Simulation summary

r²SCAN gives hexagonal Hf5PbSnB8 (No. 187) an enthalpy of formation of -0.86 eV per atom.
r²SCAN gives rhombohedral K2Bi4O11 (No. 167) an enthalpy of formation of -1.11 eV per atom.